CsCl-type TlBr: theory against experiment

Formation energy: calculated: DFT-HSE06 -0.91 eV/atom; DFT-PBE -0.837 eV/atom; OFR2 -0.872 eV/atom; DFT-r2SCAN -0.971 eV/atom; PBE0 -0.924 eV/atom; B3LYP -0.991 eV/atom; DFT (LDA) -0.965 eV/atom; rVV10 -0.86 eV/atom; BEEF-vdW -0.918 eV/atom; AM05 -0.766 eV/atom; DFT-PBEsol -0.985 eV/atom; LAK -1.082 eV/atom; optB86b-vdW -0.852 eV/atom; vdW-DF2 -0.975 eV/atom | experiment: -173.2 kJ/mol, or -0.8975 eV/atom (formation enthalpy, 298.15 K); -41.2 kcal/mol, or -0.893 eV/atom (formation enthalpy, 298 K)
C12: calculated: DFT-PBEsol 19.26 GPa; SCAN 16.7 GPa; B3LYP 9.2 GPa; vdW-DF-cx 17.8 GPa; vdW-DF3-opt2 17.3 GPa; BLYP 7.9 GPa; PBE0 12.5 GPa; DFT-HSE06 11.9 GPa; DFT (LDA) 25.2 GPa; r2SCAN+D3 15.9 GPa; revPBE 6.6 GPa; HSE06+D3 16.5 GPa; DFT-PBE 11.8 GPa; DFT-r2SCAN 15.66 GPa | experiment: 14.58 GPa (cubic, single crystal, 298 K); 14.8 GPa (cubic, single crystal, 298 K)
Poisson's ratio: calculated: DFT-r2SCAN 0.317; rVV10 0.327; DFT-HSE06 0.326; vdW-DF2 0.337; PBE0 0.324; DFT-PBE 0.332; DFT (LDA) 0.327; OFR2 0.321; B3LYP 0.367; LAK 0.336; r2SCAN+rVV10 0.31; revTPSS 0.291; MS2 0.315; DFT-PBEsol 0.321 | experiment: 0.324 (CsCl type, single crystal, 293 K, Hill average of single-crystal constants, ultrasonic pulse); 0.323 (CsCl type, single crystal, 298 K, Hill average of single-crystal constants, ultrasonic pulse)